formula; space group; case; theory; remark; result
FeTi2O5; Cmcm; F substituting for O (next to 1 Fe and 3 Ti), 1 in 30; r2SCAN+rVV10; -; "calculated largest energy gap near the Fermi level 1.207 eV; calculated gap between the highest occupied and lowest unoccupied levels 0.078 eV"
tetragonal GaAlSr2Ba4O2; I4/mmm; -; r2SCAN meta-GGA; -; calculated band-gap energy 0.00 eV
SrMg2Rh2; I4/mmm; -; TM; -; mean density of states in a window of roughly ±0.4 eV centred on EF 0.537 states/eV per atom
monoclinic Au2In3Sb3P2; C2/m; -; r2SCAN meta-GGA; -; "mass per unit volume 8.324 g/cm³; mean nearest-neighbor separation 2.721 Å; unit-cell parameter a 13.92 Å; b-axis length 3.928 Å; lattice parameter c 9.889 Å; ∠(a, c) of the conventional cell 120.7 degrees"
15R-SiC; -; substitutional gold impurity at the silicon site (AuSi) (site 2 of 5), 1-in-20 replacement; MS1; -; "cell spin magnetic moment 0.997 μ_B; maximum local spin moment 0.184 μ_B"
orthorhombic AuKO2; Cmcm; (100)-oriented surface, t_film = 10.8 Å; r2SCAN meta-GGA; -; γ_surf 0.24 J m⁻²
beta-MoB2; -; -; GGA-PBEsol; -; mean density of states in a window of roughly ±0.4 eV centred on EF 0.292 states/eV per atom
Ni2Al5; C2/c; (001) surface, 16.5 Å film; HSE03; -; work function 4.42 eV
tetragonal Ag4CaP2; P42/mnm; -; r2SCAN meta-GGA; -; atomic volume 18.7 Å3/atom
Pu2Ni2Sn; P4/mbm; (100) surface, 7.0 Å film; GGA-PBEsol; not the ground state; "mean nearest-neighbor separation 2.579 Å; distance between the top and bottom atomic planes of the slab 5.732 Å; shortest interatomic contact 2.395 Å"
Ba4Sr4Ca5; I4/m; -; GGA-PBEsol; -; softest optical mode frequency at q = 0 (negative if unstable) 29.42 cm^-1
tetragonal AgAuHf; P4/nmm; neutral silver vacancy (VAg), 24-atom supercell, elemental reference states; vdW-DF-cx; doubtful: it includes the strain energy of another functional's geometry; ΔEf 1.27 eV